DFT results

Q: What does r²SCAN+rVV10 give for Ba6SrBi3F8 [P4mm]?
A: The crystal density is 6.07 g/cm^3, the energy relative to competing phases is 21 meV/atom, the cohesive energy is 4.84 eV per atom and the DOS at E$_{F}$ is 0.15 per eV per atom.